Calculated properties

1. wurtzite AlN (P63mc), Be on Al's site next to Sc on Al's site, charge 0, spin 1/2, about C1 symmetry, nucleus: Al with 4 N at 1.87 to 1.90 Å, 1.88 Å from the atom with the most spin, the higher in isotropic coupling's size of 2 such: HSE06 hybrid DFT (remark: the isotropic part lacks core polarization) smallest-magnitude principal value of the ²⁷Al hyperfine tensor -25.6 MHz, aluminum-27 A-tensor principal value ranked second by magnitude -28.4 MHz, principal ²⁷Al hyperfine coupling of largest magnitude -29.2 MHz
2. corundum (Al₂O₃), Au_Al center, charge 0, spin 1, about C3 symmetry, nucleus: Al with 6 O at 1.84 to 1.97 Å, 2.85 Å from the atom with the most spin, mean of 3 alike: HSE06 hybrid DFT (remark: the isotropic part lacks core polarization) smallest-magnitude principal value of the ²⁷Al hyperfine tensor -3.03 MHz, aluminum-27 A-tensor principal value ranked second by magnitude -4.35 MHz, principal ²⁷Al hyperfine coupling of largest magnitude -4.69 MHz